With PET-OMat-S (machine-learned potential), we obtain for Ti3Ta2AlC2 (P3m1) an isotropic shear modulus μ (Hill approximation) of 73.00 GPa, an aggregate Young's modulus Y (VRH) of 188.1 GPa, a stiffness matrix element C11 of 274.6 GPa, a stiffness matrix element C12 of 111.5 GPa, a stiffness matrix element C13 of 73.33 GPa and a stiffness matrix element C33 of 268.4 GPa.
With r2SCAN meta-GGA, we obtain for orthorhombic Bi2 Cs2 Pt1 (Cmcm) an isotropic shear modulus μ (Hill approximation) of 5.81 GPa, an aggregate Young's modulus Y (VRH) of 15.33 GPa, a ν (Hill average) of 0.320, an isotropic aggregate VP of 1.775 km s⁻¹ and an isotropic aggregate VS of 0.914 km s⁻¹.
Calculations on cubic Al1 Co1 Ru1 Zr1 (F-43m) with MACE-MPA-0 (machine-learned potential) yield an isotropic shear modulus μ (Hill approximation) of 94.93 GPa, an aggregate Young's modulus Y (VRH) of 242.7 GPa, a stiffness matrix element C11 of 299.1 GPa, a stiffness matrix element C12 of 124.1 GPa, a stiffness matrix element C44 of 100.2 GPa and a ν (Hill average) of 0.278.
Calculations on PrAg2Ga2 (I4/mmm) with PET-OMat-S (machine-learned potential) yield an isotropic shear modulus μ (Hill approximation) of 22.50 GPa, an aggregate Young's modulus Y (VRH) of 61.30 GPa, a stiffness matrix element C11 of 92.35 GPa, a stiffness matrix element C12 of 60.80 GPa, a stiffness matrix element C13 of 67.48 GPa and a stiffness matrix element C33 of 92.18 GPa.
Calculations on cubic Ta1 W2 (Fd-3m) with PET-OMat-S (machine-learned potential) yield an isotropic shear modulus μ (Hill approximation) of 87.11 GPa, an aggregate Young's modulus Y (VRH) of 233.6 GPa, a stiffness matrix element C11 of 329.5 GPa, a stiffness matrix element C12 of 201.5 GPa, a stiffness matrix element C44 of 107.1 GPa and a ν (Hill average) of 0.341.
Calculations on hexagonal In3 Ir2 Rh1 Zr3 (P-62m) with PET-MAD-S 1.6 (machine-learned potential) yield an isotropic shear modulus μ (Hill approximation) of 55.88 GPa, an aggregate Young's modulus Y (VRH) of 148.1 GPa, a stiffness matrix element C11 of 228.5 GPa, a stiffness matrix element C12 of 130.0 GPa, a stiffness matrix element C13 of 113.1 GPa and a stiffness matrix element C33 of 149.6 GPa.
Calculations on Au3CuIn2 (P3m1) with PET-OMat-S (machine-learned potential) yield an isotropic shear modulus μ (Hill approximation) of 9.96 GPa, an aggregate Young's modulus Y (VRH) of 28.51 GPa, a stiffness matrix element C11 of 72.65 GPa, a stiffness matrix element C12 of 69.23 GPa, a stiffness matrix element C13 of 92.27 GPa and a stiffness matrix element C33 of 136.9 GPa.
With PET-OMAD-S+D3(BJ) (machine-learned potential), we obtain for monoclinic Bi7 Sb1 Te12 (Pm) an isotropic shear modulus μ (Hill approximation) of 17.91 GPa, an aggregate Young's modulus Y (VRH) of 47.14 GPa, a ν (Hill average) of 0.316, an isotropic aggregate VP of 2.808 km s⁻¹, an isotropic aggregate VS of 1.456 km s⁻¹ and a θD from elastic constants of 155.1 K.
Calculations on hexagonal Co1 Ni4 Sr1 (P-6m2) with PET-OMat-S (machine-learned potential) yield an isotropic shear modulus μ (Hill approximation) of 46.54 GPa, an aggregate Young's modulus Y (VRH) of 122.1 GPa, a stiffness matrix element C11 of 148.0 GPa, a stiffness matrix element C12 of 77.89 GPa, a stiffness matrix element C13 of 79.47 GPa and a stiffness matrix element C33 of 217.9 GPa.
Calculations on tetragonal Al3 Co1 Pt2 (P4/mmm) with MACE-MPA-0 (machine-learned potential) yield an isotropic shear modulus μ (Hill approximation) of 63.15 GPa, an aggregate Young's modulus Y (VRH) of 171.8 GPa, a stiffness matrix element C11 of 284.2 GPa, a stiffness matrix element C12 of 148.9 GPa, a stiffness matrix element C13 of 184.1 GPa and a stiffness matrix element C33 of 243.4 GPa.
With PET-OMAD-S (machine-learned potential), we obtain for tetragonal Hf2 Ta5 (I4/mmm) an isotropic shear modulus μ (Hill approximation) of 27.86 GPa, an aggregate Young's modulus Y (VRH) of 78.15 GPa, a stiffness matrix element C11 of 164.9 GPa, a stiffness matrix element C12 of 124.9 GPa, a stiffness matrix element C13 of 117.4 GPa and a stiffness matrix element C33 of 158.6 GPa.
Calculations on tetragonal Cr1 Ni1 P1 Pt4 (P4/mmm) with PET-OMat-S (machine-learned potential) yield an isotropic shear modulus μ (Hill approximation) of 68.88 GPa, an aggregate Young's modulus Y (VRH) of 184.2 GPa, a stiffness matrix element C11 of 269.5 GPa, a stiffness matrix element C12 of 173.2 GPa, a stiffness matrix element C13 of 134.8 GPa and a stiffness matrix element C33 of 272.7 GPa.
With Stillinger-Weber (force field), we obtain for trigonal Hg3 S1 Te2 (P3m1) an isotropic shear modulus μ (Hill approximation) of 16.11 GPa, an aggregate Young's modulus Y (VRH) of 43.52 GPa, a stiffness matrix element C11 of 70.87 GPa, a stiffness matrix element C12 of 39.44 GPa, a stiffness matrix element C13 of 35.51 GPa and a stiffness matrix element C33 of 76.11 GPa.
Calculations on NiV2S4 (C2/m) (on the lattice of NiAl2S4) with r2SCAN meta-GGA (remark: doubtful: the cells may be in different spin or electronic states, so their differences needn't come from the stated change) yield an isotropic shear modulus μ (Hill approximation) of 51.52 GPa and an aggregate Young's modulus Y (VRH) of 126.2 GPa.
Calculations on tetragonal Bi2 Mg1 Sn1 (I-42d) with PET-OMAD-S (machine-learned potential) yield an isotropic shear modulus μ (Hill approximation) of 12.50 GPa, an aggregate Young's modulus Y (VRH) of 33.38 GPa, a stiffness matrix element C11 of 44.12 GPa, a stiffness matrix element C12 of 29.18 GPa, a stiffness matrix element C13 of 28.06 GPa and a stiffness matrix element C33 of 45.83 GPa.
Calculations on trigonal Ba1 Bi1 O6 P1 (P312) with DFT (PBEsol) yield an isotropic shear modulus μ (Hill approximation) of 41.11 GPa, an aggregate Young's modulus Y (VRH) of 108.5 GPa, a stiffness matrix element C11 of 207.0 GPa, a stiffness matrix element C12 of 110.0 GPa and a stiffness matrix element C13 of 52.12 GPa.
With MACE-MPA-0 (machine-learned potential), we obtain for CoNi5Ge3 (Amm2) an isotropic shear modulus μ (Hill approximation) of 64.56 GPa, an aggregate Young's modulus Y (VRH) of 172.7 GPa, a ν (Hill average) of 0.337, an isotropic aggregate VP of 5.445 km s⁻¹, an isotropic aggregate VS of 2.699 km s⁻¹ and a θD from elastic constants of 395.3 K.
With SevenNet-0 (machine-learned potential), we obtain for monoclinic Ir1 Ni3 (C2/m) an isotropic shear modulus μ (Hill approximation) of 67.01 GPa, an aggregate Young's modulus Y (VRH) of 185.2 GPa, a ν (Hill average) of 0.382, an isotropic aggregate VP of 5.216 km s⁻¹, an isotropic aggregate VS of 2.279 km s⁻¹ and a θD from elastic constants of 336.1 K.
Calculations on Cs2NaInCl6 (Fm-3m) with PBEsol+U+D3(BJ) yield an isotropic shear modulus μ (Hill approximation) of 14.43 GPa, an aggregate Young's modulus Y (VRH) of 36.49 GPa, a stiffness matrix element C11 of 53.00 GPa, a stiffness matrix element C12 of 12.18 GPa and a stiffness matrix element C44 of 11.41 GPa.
Calculations on monoclinic Ga7 Ge5 (Cm) with PET-OMAD-S (machine-learned potential) (remark: doubtful) yield an isotropic shear modulus μ (Hill approximation) of 23.12 GPa, an aggregate Young's modulus Y (VRH) of 62.84 GPa, a ν (Hill average) of 0.359, an isotropic aggregate VP of 4.014 km s⁻¹, an isotropic aggregate VS of 1.881 km s⁻¹ and a θD from elastic constants of 240.4 K.
Calculations on orthorhombic Al8 As1 P7 (Fmm2) with PET-OMAD-S+D3(BJ) (machine-learned potential) yield an isotropic shear modulus μ (Hill approximation) of 41.34 GPa, an aggregate Young's modulus Y (VRH) of 106.8 GPa, a ν (Hill average) of 0.292, a Vickers hardness (empirical model) of 6.242 GPa, an isotropic aggregate VP of 7.350 km s⁻¹ and an isotropic aggregate VS of 3.984 km s⁻¹.
Calculations on orthorhombic Mo1 Nb6 Os1 (Pmmm) with MACE-MPA-0 (machine-learned potential) yield an isotropic shear modulus μ (Hill approximation) of 63.40 GPa, an aggregate Young's modulus Y (VRH) of 175.1 GPa, a ν (Hill average) of 0.381, an isotropic aggregate VP of 5.710 km s⁻¹, an isotropic aggregate VS of 2.503 km s⁻¹ and a θD from elastic constants of 325.3 K.
Calculations on Hg3ZnS3Te (Pm) with MACE-MPA-0 (machine-learned potential) yield an isotropic shear modulus μ (Hill approximation) of 14.27 GPa, an aggregate Young's modulus Y (VRH) of 38.58 GPa, a ν (Hill average) of 0.352, an isotropic aggregate VP of 3.052 km s⁻¹, an isotropic aggregate VS of 1.459 km s⁻¹ and a θD from elastic constants of 161.7 K.
Calculations on tetragonal Co2 Mg2 Si1 (P4/mbm) (on the lattice of Mg2Co2Ge) with SevenNet-l3i5 (machine-learned potential) yield an isotropic shear modulus μ (Hill approximation) of 31.56 GPa, an aggregate Young's modulus Y (VRH) of 84.35 GPa, a stiffness matrix element C11 of 134.8 GPa, a stiffness matrix element C12 of 94.52 GPa, a stiffness matrix element C13 of 47.05 GPa and a stiffness matrix element C33 of 134.2 GPa.